First-principles data

At the rev-vdW-DF2 level, TaBr5(ads) → TaBr4(ads) + Br(ads) on Al-terminated Al3Ta(110) at an Br precoverage of 7.2 nm⁻² (simulation cell of 1.4 nm² in the surface plane) (remark: this method missed its lab check on clean surfaces' barriers; the layer has a lower arrangement that the search missed; the surface itself rearranges; the layer rearranges into a higher form than its reference, and a lower one may exist; may include a further rebuilding of the surface; only an estimate, as no saddle converged) shows an apparent activation energy relative to the gas-phase reactant of 0.47 eV.
According to rev-vdW-DF2, H2 adsorbed on Si-terminated TaSi2(10-12) precovered with 9.2 Cl per nm² (1.53 nm² cell) (remark: the surface itself rearranges; the layer rearranges into a lower form than its reference; may include a further rebuilding of the surface; the layer is metastable) has an internal H-H bond length of the adsorbate of 0.75 angstrom.
According to HSE06 ΔSCF on r2SCAN+rVV10 geometries, a C atom (bonded to H and 2 C, and to Zn of the surface; one of 2 alike) of adsorbed InCp (with a ligand detached from its metal) on InGaZnO4 (amorphous, bare surface) (surface concentration Γ = 0.86 nm⁻²) (remark: its lab check passed, but had no case like this; one small patch, and a learned potential made the glass; partly dissociated, with a bond stretched by over 18%) has a C 1s binding energy (referenced to the vacuum level of the adsorbate-free surface, calibrated to one measured line) of 290.00 eV.
According to ωB97M-V//r2SCAN+rVV10, the etch step *HfF2 + HF(g) → *HfF2-F + H (on 1 O), where F is shared with Hf (HF splitting its H-F bond; once the site has reacted with 2 HF) on HfO2(001) (monoclinic phase, bare surface) (lateral cell area of 1.06 nm²) (remark: not checked against measurements; a barrierless path may exist; a higher saddle may lie on the way; a lower path may exist; the saddle covers only a later part of the step; the saddle may be that of another motion; the surface is metastable, as it has a lower form) has a ΔE‡ relative to the adsorbed state of 0.36 eV and a transition-state energy vs. reactants at infinite separation of -0.25 eV.
According to TASK on r2SCAN geometries, R3m InGaZnO4 with 11.1% of the Zn atoms replaced by Ge (1.4×10²¹ cm⁻³) (layered Ga/Zn ordering, periodically repeated neutral impurities of C_s symmetry, r2SCAN lattice of the pure host crystal, spin-orbit coupling not included) (remark: the same calculation in HSE06 missed its lab check) has a theoretical change in the gap between the host-like VBM and CBM on doping of -0.090 eV.
At the LAK on r2SCAN geometries level, a Zn atom (bonded to 4 O at 1.91 to 2.04 Å) in non-crystalline Ga-Zn oxide of metal composition Ga:Zn = 1:1 (quenched structure 7, no defects) (remark: such values missed their lab check; a learned potential made the glass) shows a QCC C_Q for Zn-67 of 20.8 MHz.
At the r2SCAN on HSE06 geometries level, Sc_Mg-Sc_Mg in periclase (magnesium oxide) (charge +1, spin 1/2, about D2h symmetry, nucleus: Sc with 6 O at 2.11 to 2.17 Å, part of the defect and with the most spin, mean of 2 alike) (remark: transition-metal guests' couplings missed their lab check; the orbital term is left out, and may be large) shows a scandium-45 isotropic hyperfine constant of -33.5 MHz and an anisotropic hyperfine constant b of ⁴⁵Sc (A∥ = a + 2b) of -20.7 MHz.
According to HSE06 on r2SCAN+rVV10 geometries, rock-salt AlN co-doped with 25 at.% Mg and 25 at.% Hf (cation basis) (unstressed, disorder represented by a single Al24Mg12Hf12N48 quasirandom cell) (remark: not checked against measurements) has a valence-band maximum relative to that of the wurtzite phase, aligned at the anions of -0.40 eV and a ΔE_c relative to wurtzite (anion-aligned) of -0.16 eV.
At the RPBE//r2SCAN+rVV10 level, the removal of one surface atom as CoCl3(g) on Co(0001) surface carrying 19.0 adsorbed chlorine atoms per nm², with no termination before adsorption (lateral cell area of 0.63 nm²) (remark: not checked against measurements; a lower structure may exist; a rebuilt layer, which a real surface needn't reach; an upper bound; its electronic state is in doubt) shows a removal energy at the easiest site found, with any ligands taken from the surface of 0.68 eV.
At the LAK on r2SCAN geometries level, a Zn atom (neighbours O at 1.97, 1.98, 2.12 and 2.17 Å; H at 1.72 Å; nearest metal Ga at 2.69 Å; 1.72 Å from the defect) at an O vacancy holding one H (charge -1; as H on metal; the missing O was bonded to 2 Ga and 1 Zn; nearest metals Ga at 1.6 Å, Ga at 1.6 Å, Zn at 2.3 Å, Ga at 2.9 Å and Ga at 3.1 Å) in non-crystalline Ga-Zn oxide of metal composition Ga:Zn = 5:1 (remark: such values missed their lab check; a learned potential made the glass; metals trap two of the electrons) shows a QCC C_Q for Zn-67 of 19.6 MHz and an electric-field-gradient (EFG) asymmetry η of 0.86.
According to rev-vdW-DF2, an ordered monolayer of the alcohol C18H38O (R-OH → RO* + ½ H2, R = octadecyl) on clean Cu(100) (packing density 3.94 molecules/nm², 1 per supercell) (remark: not checked against measurements) has an energy of reaction per attached molecule starting from the unfunctionalised substrate and the gas (negative if downhill) of -1.86 eV, an area-normalized reaction energy with respect to the uncoated substrate and the vapor (negative values favorable) of -7.3 eV/nm² and a substrate workfunction (WF) before SAM deposition of 4.82 eV.
At the r2SCAN on HSE06 geometries level, the point defect Ir_Al in wurtzite aluminum nitride (charge -1, spin 3/2, about C3v symmetry, nucleus: Al with 4 N at 1.84 to 1.91 Å, 3.01 Å from the atom with the most spin, mean of 3 alike) (remark: the isotropic part lacks core polarization) shows a ²⁷Al isotropic hyperfine coupling constant of 3.99 MHz and a ²⁷Al anisotropic hyperfine constant b (A∥ = a + 2b) of 0.54 MHz.
According to HSE06 ΔSCF on r2SCAN+rVV10 geometries, a surface Ga atom (bonded to 3 N, and to Cl of the adsorbate; 0.1 Å above the adsorbate-free surface's top heavy atom) beside reacted Cl2 (split into Cl (on N) and Cl (on Ga)) on clean GaN(10-10) (surface concentration Γ = 1.01 nm⁻²) (remark: its lab check passed, but had no case like this; other products may be lower) has a ΔE_B(Ga 2p3/2) relative to the substrate line of 0.79 eV.
At the rev-vdW-DF2 level, the reaction HCOOH* → HCO* + OH* on Ir(211) precovered with 1.6 hfac per nm² (1.82 nm² cell, hfac: hexafluoroacetylacetonate) (remark: this method missed its lab check on clean surfaces' barriers; the barrier may be too high, as the path starts above the reactants' lowest state; the clean surface's cell may differ in width) shows a transition-state destabilization relative to the clean surface, both energies referenced to the gas (positive = less stable) of 0.14 eV.
According to harmonic transition-state theory on RPBE//rev-vdW-DF2, the reaction Ru(tmm)(CO)3* → Ru(CO)3* + tmm* on Al-terminated RuAl(100) precovered with 5.0 C2H5 per nm² (1.61 nm² cell, tmm: trimethylenemethane) (remark: DFT didn't follow the whole path; may be too fast, as any rise to the separated fragments isn't counted; the reactant is unbound in this method, so this means little) has a log10 of the forward rate constant in s⁻¹ at 200 °C of -31.6, a log10 of the forward rate constant in s⁻¹ at 300 °C of -24.3 and a log10 of the forward rate constant in s⁻¹ at 400 °C of -19.2.
According to HSE06, the point defect Se_O in monoclinic zirconia (O site with Zr coordination number 4 and average bond distance 2.21 Å, supercell moment 0 μB for charge +6, 1 μB for charge +5, metastable atomic arrangement for charge +6) (remark: it has rearranged away from the named sites; one charge is never the lowest (negative U); an unsure charge correction; other motions may carry the capture; the carrier changes its orbital on the way; one vibration describes it poorly; such barriers missed their lab check, and real ones can be far lower) has an electron capture barrier from Marcus theory (initial charge state +6) of 0.35 eV.
According to r2SCAN with semicore states, an In atom (bonded to 5 O at 2.06 to 2.23 Å) in amorphous In-Ga oxide (In:Ga = 1:1) (defect-free, quenched sample 6) (remark: such values missed their lab check, which had only other elements; a learned potential made the glass) has a QCC C_Q for In-115 of 387 MHz.
According to RPBE, N at the Mo(110)/Ti(0001) coincidence interface (1.05 nm² of interface per solute atom, supercell with 15:14 surface cells, rotation angle 0.4°, in-plane strains in Ti of 1.4% and -0.6%) (remark: the same calculation in r2SCAN missed its lab check; an idealized interface, with no sites tried inside the Ti; the partner has distorted; the host has moments that may be an artifact) has a Rice-Wang embrittlement energy per solute atom, signed negative for embrittlers and positive for cohesion enhancers, solute ending up on the Ti fracture surface of 0.00 eV.
According to harmonic transition-state theory on optB88-vdW//rev-vdW-DF2, Al–Cl bond cleavage in Al(CH3CH(CH2)CH3)3Cl* to give Al(CH3CH(CH2)CH3)3* and Cl* on the Al-terminated (100) surface of NiAl (remark: the same calculation in rev-vdW-DF2 missed its lab check on barriers; no saddle was found on the path) has a log10 of the forward rate constant in s⁻¹ at 200 °C of 8.6, a log10 of the forward rate constant in s⁻¹ at 300 °C of 9.7, a log10 of the forward rate constant in s⁻¹ at 400 °C of 10.4 and a log10 of the reverse rate constant in s⁻¹ at 300 °C, per site at unit coverages of 7.1.
According to r2SCAN with semicore states, an O atom (bonded to 1 In, 1 Ga and 1 Zn at 1.81 to 2.00 Å) in amorphous In-Ga-Zn oxide (In:Ga:Zn = 1:2:1) (defect-free, quenched sample 5) (remark: such values missed their lab check; a learned potential made the glass) has a ¹⁷O QCC (C_Q) of 5.31 MHz.
According to PBE0-D3(BJ) on r2SCAN+rVV10 geometries, the reaction Si-N + HCl → Si-Cl + H-N of one molecule with one Si-N bond in amorphous hydrogenated silicon carbonitride (a-SiCN:H) containing 21 at.% hydrogen (Si46N32C26H28 model) (at one 1.71 Å bond picked for a low transition state and as typical, with the attacked Si bonded to 1 H and 3 N, and the leaving N to 1 H and 2 Si at angles of 92° and 131° to the bond) (remark: the glass is a bond-switching model; this glass's gap and easiest reactions may be those of defects) has a theoretical supercell bandgap at the Γ point prior to insertion of the molecule of 3.19 eV and a theoretical Γ–Γ gap of the periodic cell at the reactant-complex geometry of 3.22 eV.
At the HSE06 on r2SCAN geometries level, a Ga atom (neighbours O at 1.82, 1.85 and 1.86 Å; H at 1.56 Å; nearest metal Ga at 3.02 Å; 1.56 Å from the defect) at an O vacancy holding one H (charge +1; as H on metal; the missing O was bonded to 2 In and 2 Ga; nearest metals Ga at 1.9 Å, In at 2.3 Å, Ga at 2.4 Å, In at 2.5 Å and Ga at 3.4 Å) in amorphous In-Ga oxide (In:Ga = 3:1) (remark: such values missed their lab check; a learned potential made the glass; the structure isn't a minimum in HSE06; includes a lasting rearrangement of the glass) shows a gallium-71 quadrupolar coupling C_Q of 17.8 MHz and an electric-field-gradient (EFG) asymmetry η of 0.77.
According to r2SCAN+rVV10, zinc blende Zn0.67Mg0.33O with Ca on 4.17% of the cation sites (stress-free, one quasi-random Zn30Mg16Ca2O48 cell) (remark: not checked against measurements) has a total energy difference with respect to the wurtzite phase of 30.7 meV per formula unit.
At the HSE06 on r2SCAN geometries level, an In atom (bonded to 5 O and 1 H; to 5 O without the defect; 2.11 Å from the defect) at interstitial H (charge -1; as H on metal; nearest metals Zn at 1.9 Å, In at 1.9 Å, In at 2.1 Å, In at 3.1 Å and In at 3.2 Å) in amorphous In-Ga-Zn-O (In:Ga:Zn = 3:1:1) (remark: such values missed their lab check, which had only other elements; a learned potential made the glass; usually not the lowest form at this charge; includes a lasting rearrangement of the glass) shows a QCC C_Q for In-115 of -90 MHz.
At the LAK on r2SCAN geometries level, a Ga atom (bonded to 4 O; 3.50 Å from the defect) at an O vacancy holding two H (charge +2; as one H on metal and a hydroxyl; the missing O was bonded to 2 In and 2 Ga; nearest metals Ga at 1.9 Å, In at 2.2 Å, In at 2.3 Å, Ga at 3.3 Å and Ga at 3.5 Å) in non-crystalline In-Ga oxide of metal composition In:Ga = 2:1 (remark: such values missed their lab check; a learned potential made the glass) shows a gallium-71 quadrupolar coupling C_Q of -13.1 MHz.
At the r²SCAN level, an O atom (bonded to 2 In and 1 Ga; to 1 In, 1 Ga and 1 Zn without the defect; 1.96 Å from the defect) at an O vacancy holding one H (charge +1; as H on metal; the missing O was bonded to 2 In and 1 Ga; nearest metals In at 2.0 Å, Ga at 2.0 Å, In at 2.1 Å, Ga at 3.2 Å and Zn at 3.6 Å) in amorphous In-Ga-Zn oxide (In:Ga:Zn = 2:1:2) (remark: not checked against measurements; a learned potential made the glass; includes a lasting rearrangement of the glass; without the cell's charged background, about 0.2 eV higher per unit of positive charge; with the core hole its sign may differ) shows an initial-state oxygen 1s core-electron binding energy minus its mean value in the film without defects of -0.10 eV and an initial-state contribution to the O 1s binding energy shift, referenced to the same atom with no defect present of 0.27 eV.
According to r2SCAN+rVV10, vacancy-compensated Y-doped Pca2₁ HfO2, Y on 12.5% of cation sites and vacancies on 3.12% of O sites (Hf28Y4O62 SQS (one configuration), (001) film strained biaxially by -2%, collective polarization reversal, anions crossing the cation planes, Pbcm-mediated) (remark: this method missed its lab check; real films switch at far lower fields) has an E_c,int from the path's maximum slope, forward direction of 22.1 MV/cm and an intrinsic coercive field for backward switching, from the steepest slope of the energy path of 18.3 MV/cm.
At the r2SCAN on r2SCAN+rVV10 geometries level, a surface Ge atom (bonded to 3 Ge, and to N of the adsorbate; 0.5 Å below the adsorbate-free surface's top heavy atom) beside intact adsorbed trisilylamine on bare Ge(100), with buckled dimers (p(2×2)) (coverage 0.78 per nm²) (remark: at best metastable, as a reacted form is lower) shows a ground-state Bader charge of Ge of 0.22 e and a Bader charge of Ge with the core hole (hole charge included) of 0.01 e.
According to optB88-vdW//rev-vdW-DF2, HCHO on Mo(110) in the presence of preadsorbed EtCp (2.3 ligands/nm²) (simulation cell of 1.75 nm² in the surface plane) (remark: the same calculation in rev-vdW-DF2 missed its lab check on clean surfaces) has an adsorption energy ΔE_ads (exothermic negative) of -2.31 eV.
According to LAK on r2SCAN geometries, an O atom (bonded to 3 Ga at 1.84 to 1.95 Å) in non-crystalline In-Ga oxide of metal composition In:Ga = 1:5 (quenched structure 6, no defects) (remark: such values missed their lab check; a learned potential made the glass) has a ¹⁷O QCC (C_Q) of 5.12 MHz.
According to r2SCAN+rVV10, polar orthorhombic (Pca21) Hf0.75Zr0.25O2 with Sr on 6.25% of the cation sites and compensating vacancies on 3.12% of the O sites (stress-free, one quasi-random Hf23Zr7Sr2O62 cell, uniform polarization reversal with oxygen crossing the cation planes, through Pbcm) has a volume per cation at the transition state of 33.25 Å3 and a theoretical bandgap (at the transition state) of 3.96 eV.
At the RPBE on rescaled r2SCAN geometries level, interstitial S in Ru [P63/mmc] (most stable site, S next to 6 Ru, S taken from H2S with release of H2) (remark: not checked against measurements; the small cell strains the interstitial, raising its energy) shows an energy of solution ΔE_sol (ZPE not included) of 4.14 eV and a solution energy with zero-point vibrational energy (ZPVE) evaluated at the r2SCAN level of 4.10 eV.